When tetragonal tantalum nickel aluminum germanide (TaNi2Al2Ge) in I4/mmm is calculated with HSE06, the near-Fermi-level density of states (DOS, window half-width ≈ 0.4 eV) is 0.205 states/eV per atom.
When an Ag-for-Au substitution in tetragonal intermetallic CrPd9Au2 in P4/mmm (site fraction 1/4) is calculated with r2SCAN (remark: not the ground state), the near-Fermi-level density of states (DOS, window half-width ≈ 0.4 eV) is 1.107 states/eV per atom, the spin polarisation in the vicinity of the Fermi level is 19.56 %, the total magnetization of the cell is 7.053 μB and the maximum atom-resolved spin moment is 3.309 μB.
We ran PBEsol on tetragonal intermetallic TiIr2Ga in I4/mmm and found that its near-Fermi-level density of states (DOS, window half-width ≈ 0.4 eV) is 0.282 states/eV per atom, its Voigt–Reuss–Hill shear modulus is 113.6 GPa, its aggregate Young's modulus Y (VRH) is 296.7 GPa, its single-crystal elastic constant C11 is 366.8 GPa, its single-crystal elastic constant C12 is 204.7 GPa and its single-crystal elastic constant C13 is 194.3 GPa.
When a Sb-for-Sn substitution (next to 2 Ge and 2 Sn) in orthorhombic ordered Sn0.375Si0.125Ge0.5 in Pmm2 (site fraction 1/12) is calculated with LDA, the near-Fermi-level density of states (DOS, window half-width ≈ 0.4 eV) is 0.177 states/eV per atom.
We ran HSE06 on a neutral missing W atom (next to 3 Hf, 12 V and 1 W) in trigonal intermetallic HfV8W3 in P3m1 (36-atom supercell) and found that its near-Fermi-level density of states (DOS, window half-width ≈ 0.4 eV) is 0.626 states/eV per atom.
We ran LDA on a neutral Pt vacancy (site 2 of 3) in Pt5Cu3 in R-3m (32-atom cell) and found that its near-Fermi-level density of states (DOS, window half-width ≈ 0.4 eV) is 0.711 states/eV per atom.
When a neutral missing Pd atom (4-fold site) in triclinic palladium sulfide (Pd5S2) in P-1 (28-atom supercell) is calculated with HSE06, the near-Fermi-level density of states (DOS, window half-width ≈ 0.4 eV) is 0.390 states/eV per atom.
We ran r2SCAN on a neutral missing N atom (next to 1 Mo, 4 Ti and 1 Zr) in triclinic zirconium titanium molybdenum nitride (Zr2Ti4MoN7) in P-1 (42-atom supercell) (remark: doubtful: the cells may differ in a second way, such as a distortion that only some of them made, so their differences needn't come from the stated change) and found that its near-Fermi-level density of states (DOS, window half-width ≈ 0.4 eV) is 0.393 states/eV per atom.
We ran rVV10 on tetragonal intermetallic Pd9AuSn2 in P4/mmm and found that its near-Fermi-level density of states (DOS, window half-width ≈ 0.4 eV) is 0.800 states/eV per atom.
When trigonal Hf4PtSe6Te4 in P3m1 is calculated with rVV10, the near-Fermi-level density of states (DOS, window half-width ≈ 0.4 eV) is 0.240 states/eV per atom, the Voigt–Reuss–Hill shear modulus is 20.20 GPa, the aggregate Young's modulus Y (VRH) is 50.40 GPa, the single-crystal elastic constant C11 is 95.95 GPa, the single-crystal elastic constant C12 is 23.09 GPa and the single-crystal elastic constant C13 is 15.45 GPa.
We ran vdW-DF3-opt2 on TaPdTe2 in P21/c and found that its near-Fermi-level density of states (DOS, window half-width ≈ 0.4 eV) is 0.430 states/eV per atom.
When orthorhombic yttrium platinum silicide (Y2PtSi3) in Fmmm is calculated with HSEsol+SOC, the near-Fermi-level density of states (DOS, window half-width ≈ 0.4 eV) is 0.299 states/eV per atom.
We ran MN15-L on a neutral interstitial H atom in trigonal hafnium platinum germanide (HfPtGe) in P31m (27-atom supercell) and found that its near-Fermi-level density of states (DOS, window half-width ≈ 0.4 eV) is 0.312 states/eV per atom.
When a neutral Ni vacancy in NiSi2 in I4/mmm (under -0.75% of biaxial strain in the (001) plane, 24-atom cell) is calculated with PBEsol, the near-Fermi-level density of states (DOS, window half-width ≈ 0.4 eV) is 0.286 states/eV per atom.
When a Hf-for-Ta substitution (site 1 of 2) in 4Hc-tantalum diselenide in P63mc (site fraction 1/16) is calculated with vdW-DF-cx (remark: doubtful: the cells may differ in a second way, such as a distortion that only some of them made, so their differences needn't come from the stated change), the near-Fermi-level density of states (DOS, window half-width ≈ 0.4 eV) is 0.623 states/eV per atom.
When a neutral Pt-on-La antisite in La2Pt3NiSi4 in P-4m2 (30-atom cell) is calculated with r2SCAN+SOC, the near-Fermi-level density of states (DOS, window half-width ≈ 0.4 eV) is 0.468 states/eV per atom.